Q: What does r²SCAN give for Mn14FeCo (P4/mmm)?
A: The volume is 13.8 Å^3/atom.

Q: What does r2SCAN+rVV10 give for H3OsZr (Cmcm, orthorhombic)?
A: The volume is 8.9 Å^3/atom.

Q: What does r²SCAN give for AgCoZr4 (P4/mcc, tetragonal)?
A: The volume is 19.9 Å^3/atom.

Q: What does r2SCAN+rVV10 give for Th3SiBi2 (Fddd)?
A: The volume is 31.6 Å^3/atom.